With DD-PBE0 on HSE06 geometries, we obtain for a Zn-for-Ga substitution in monoclinic Ga2O3 (charge +1, spin 1, on the Ga site with 4 O at a mean 1.84 Å, about Cs symmetry, nucleus: Ga with 6 O at 1.93 to 2.09 Å, 3.36 Å from the atom with the most spin, mean of 2 alike) a ⁶⁹Ga quadrupole coupling constant of -15.5 MHz and a ∫(ρ↑ − ρ↓) dV over the atom's Voronoi cell of -0.002 electrons. With PBEsol on HSE06 geometries, we obtain for Fe on Ga's site next to a vacancy of N in wurtzite GaN in P63mc (charge +3, spin 5/2, about C3v symmetry, nucleus: Ga with 4 N at 1.93 to 1.97 Å, 3.29 Å from the atom with the most spin, mean of 6 alike) (remark: the sign means little, as η is near 1) a ⁶⁹Ga quadrupole coupling constant of 8.58 MHz.